At the HSE06 level, Cu2InAlO4 in P-3m1 (-1% uniaxial strain along [0001]) shows a calculated band gap of 2.03 eV. According to PBE, Al3SbAs2 in P3m1 has a hole mass (harmonic mean over directions) of 0.216 m_e. According to PBEsol, orthorhombic KLaTi2O6 in Amm2 (cell parameters taken from KLaZr2O6) has a mean distance to the nearest neighbour of 2.038 Å and a mean distance from the Ti site to its 6 nearest neighbours of 2.087 Å. According to PBEsol, tetragonal Fe4Pt5Ni7 in P-4m2 has a density of states within about 0.4 eV of the Fermi level of 0.901 states/eV per atom, a spin polarisation near the Fermi level of -51.54 % and a largest spin moment on one atom of 3.027 μB. According to PET-MAD-S 1.6 (machine-learned potential), monoclinic ordered In0.5Al0.5As0.5Sb0.5 in Pm (+1.5% [100] uniaxial strain) has an energy relative to the unstrained cell of 1.329 meV/atom and a uniaxial stress, positive in tension of 1.007 GPa. At the PBE+D3(BJ) level, Zr4S5Se3 in Pm shows an energy of formation of -1.55 eV/atom. At the PBEsol level, tetragonal Li4AgBr5 in I4/mmm (under an applied pressure of 2 GPa) shows a hole mass (harmonic mean over directions) of 0.469 m_e. According to PBE, monoclinic Co2SSb2O in Pm ((010)-plane biaxial strain: -0.75%) has a longest distance from S to its first shell of neighbours of 2.475 Å and a strain normal to the (010) plane of 0.657 %.